Zn2HgAsI3 (Pm), +1.6% (010) biaxial strain | DFT (PBEsol) | lowest optical phonon frequency at Γ (imaginary shown as negative): 23.38 1/cm